Computed values

Calculations on Cu2Ge (P4/nmm) with DFT (r2SCAN) yield a d_NN(Cu–Ge) of 2.42 Å and a shortest Cu–Cu distance of 2.56 Å. With DFT (r2SCAN), we obtain for C1 Pb1 Th2 (R-3m) a d_NN(Th–C) of 2.60 Å and a d_NN(Th–Pb) of 3.49 Å. Calculations on Ba2 In1 Ir2 (C2/c) with DFT (r2SCAN) yield a shortest Ir–Ir distance of 2.51 Å, a d_NN(Ir–In) of 2.80 Å and a d_NN(Ba–Ir) of 3.21 Å. Calculations on C8H12N2O4S2Zn (P21) with r²SCAN+rVV10 yield a d_NN(N–H) of 1.02 Å, a d_NN(H–C) of 1.09 Å, a d_NN(C–O) of 1.24 Å, a d_NN(C–S) of 1.80 Å and a d_NN(Zn–O) of 2.00 Å.